{"compound": "BaPdPbSi2", "space_group": "I4mm", "method": "SevenNet-l3i5 (machine-learned potential)", "mean atomic volume [A^3/atom]": 23.7}
{"compound": "Ti4GaSn", "space_group": "C2/m", "method": "WC", "computed electronic band gap [eV]": 0.00}
{"compound": "Ca2AuO2Br", "space_group": "R-3m", "method": "r²SCAN", "lowest zone-center optical phonon frequency (negative if imaginary) [cm⁻¹]": 71.84, "average ε_∞": 4.031, "zero-frequency electronic refractive index (directional average)": 2.008, "double refraction (n_e − n_o)": -0.039}
{"compound": "ordered PbS0.5Se0.5", "space_group": "R-3m", "method": "r²SCAN", "mean atomic volume [A^3/atom]": 28.0}
{"compound": "ordered CdS0.75Se0.125Te0.125", "space_group": "R3m", "method": "HSE", "computed lowest direct bandgap [eV]": 0.529}
{"compound": "MgSe2", "space_group": "R-3m", "system": "under biaxial strain of +2.4% in the (0001) plane", "method": "AM05", "mean atomic volume [A^3/atom]": 25.7}
{"compound": "Ag5Sn", "space_group": "C2", "system": "under biaxial strain of -3% in the (100) plane", "method": "r²SCAN", "a-axis lattice constant [Å]": 9.121, "b lattice parameter [Å]": 4.951, "lattice constant c [Å]": 5.511, "density ρ [g cm⁻³]": 10.20, "mean distance to the closest neighbouring atom [Å]": 2.848, "shortest Sn–neighbor distance in the first coordination shell [Å]": 2.854}
{"compound": "YNiLiSi2", "space_group": "I-4m2", "method": "optB86b-vdW", "E_form [eV per atom]": -0.67}